{"compound": "m-zirconia", "system": "As atom occupying a Zr lattice site, net magnetization 1 μB (q = 0), 0 μB (q = -1)", "method": "HISS", "remark": "one charge is never the lowest (negative U); the host also self-traps holes; such barriers missed their lab check, and real ones can be far lower", "classical capture barrier from the configuration-coordinate curves (hole capture at charge -1) [eV]": 0.57, "Marcus capture barrier (hole capture at charge -1) [eV]": 0.17}